Calculations on H_i in a-In-Ga-Zn-O (In:Ga:Zn = 2:2:1) (mean over sites) with HISS (remark: a learned potential made the glass; not checked against measurements; leaves out levels buried in the valence band, so may be too shallow; some of its traps are shallow in r2SCAN, and may ionise in a larger cell) yield a filled Kohn-Sham defect level relative to the conduction band minimum (charge -1, as a hydroxyl beside two trapped electrons) of -1.48 eV. With PBE0-D3(BJ)//ωB97X-D3(BJ), we obtain for the gas-phase ion-pair formation e⁻ + Sn(acac) → Sn⁺ + acac⁻ + e⁻ (acac: acetylacetonato) (remark: not checked against measurements) a reaction threshold energy from thermochemistry at 0 K of 8.01 eV.